Simulation summary

B3LYP-D4/C-PCM predicts that the intermediate in the aqueous cleavage of the Si-O bond of Si(OSiH3)2(O⁻)-OSiH3 (a cluster model of SiO2 in an alkali) by HF2⁻ (3 further explicit waters, etchant at 1 mol/L, associative path; at this point: adduct) (remark: continuum solvation is poor at so high a charge) has an interatomic distance r(Si-O) for the bond to the departing group of 1.678 Å, a silicon–fluorine distance in the new bond of 1.750 Å and a ∠(new ligand–central atom–leaving group) of 88 deg. B3LYP-D4/C-PCM predicts that the first transition state in the aqueous cleavage of the Si-O bond of SiF3-OGa(OH)2(H2O) (a cluster model of a silicate of Ga) by HF with H3O⁺ (3 further explicit waters, etchant at 1 mol/L, its parts already together, associative path; at this point: Si-F forms) has an interatomic distance r(Si-O) for the bond to the departing group of 1.575 Å, an imaginary frequency magnitude of 154 1/cm, a forming Si–F bond distance of 2.278 Å and a ∠(incoming group···central atom–leaving group) of 87 deg. B3LYP-D4/C-PCM predicts that intermediate 1 in the scission of the Si-O bond of SiO2 (cluster model Si(OSiH3)F2-OSiH3) by the HF2⁻ anion in an aqueous medium (1 further explicit water, etchant at 1 mol/L, associative path; at this point: adduct) has an interatomic distance r(Si-O) for the bond to the departing group of 1.675 Å. B3LYP-D4/C-PCM predicts that the second transition state in the aqueous cleavage of the Si-O bond of Si(OH)3-OAs(OH)2 (a cluster model of arsenic-doped oxide) by water (helped by NH3) (3 further explicit waters, etchant at 1 mol/L, associative path; at this point: Si-O breaks) has an interatomic distance r(Si-O) for the bond to the departing group of 2.179 Å and an imaginary frequency magnitude of 163 1/cm. B3LYP-D4/C-PCM predicts that the first reaction intermediate in the hydrolytic scission of the Si–O linkage of Si(OH)3–OSi(OH)2F (modelling SiO2) by H2O in water (3 further explicit waters, in pure water, associative path; at this point: adduct) has an interatomic distance r(Si-O) for the bond to the departing group of 1.652 Å. B3LYP-D4/C-PCM predicts that the second intermediate in Si–O bond cleavage of Si(OH)2F-OSiH3 (SiO2 cluster model) by H3PO4 in water (1 further explicit water, etchant at 1 mol/L, associative path; at this point: adduct) has an interatomic distance r(Si-O) for the bond to the departing group of 1.992 Å. B3LYP-D4/C-PCM predicts that the third intermediate in the aqueous cleavage of the Si-O bond of Si(OSiH3)F2-OSiH3 (a cluster model of SiO2) by acid hydrolysis with H3O⁺ (2 further explicit waters, etchant at 1 mol/L, associative path; at this point: adduct) has an interatomic distance r(Si-O) for the bond to the departing group of 1.929 Å. B3LYP-D4/C-PCM predicts that the second transition state in the aqueous cleavage of the Si-O bond of Si(OH)3-OH by F⁻ (1 further explicit water, etchant at 1 mol/L, associative path; at this point: Si-O breaks and H transfer) has an interatomic distance r(Si-O) for the bond to the departing group of 2.508 Å and an imaginary frequency magnitude of 161 1/cm. B3LYP-D4/C-PCM predicts that the first transition state in the aqueous cleavage of the Si-O bond of Si(OH)3-OC(O)CH3 (a cluster model of deposited SiO2) by H3PO4 (3 further explicit waters, etchant at 1 mol/L, associative path; at this point: Si-O forms) has an interatomic distance r(Si-O) for the bond to the departing group of 1.741 Å, an imaginary frequency magnitude of 119 1/cm, a forming Si–O bond distance of 2.223 Å and a ∠(incoming group···central atom–leaving group) of 176 deg. B3LYP-D4/C-PCM gives the second transition state in the aqueous cleavage of the Si-O bond of Si(CF3)(OH)2-OSiH3 (a cluster model of a low-k film or a silane's monolayer) by F⁻ (3 further explicit waters, etchant at 1 mol/L, associative path; at this point: Si-O breaks) an interatomic distance r(Si-O) for the bond to the departing group of 2.708 Å and an imaginary frequency magnitude of 84 1/cm. B3LYP-D4/C-PCM gives the second transition state in the aqueous cleavage of the Si-O bond of Si(OH)3-OH by acid hydrolysis with H3O⁺ (no further explicit waters, etchant at 1 mol/L, associative path; at this point: Si-O breaks) an interatomic distance r(Si-O) for the bond to the departing group of 2.906 Å and an imaginary frequency magnitude of 71 1/cm. B3LYP-D4/C-PCM gives the first TS for hydrolysing the Si-O bond of the SiH2(GeH3)-OH cluster, a model of SiGe, in acid with H3O⁺ in water (3 further explicit waters, etchant at 1 mol/L, associative path; at this point: Si-O forms and H transfer) an interatomic distance r(Si-O) for the bond to the departing group of 1.746 Å, an imaginary frequency magnitude of 430 1/cm, a forming Si–O bond distance of 2.585 Å and a ∠(incoming group···central atom–leaving group) of 173 deg.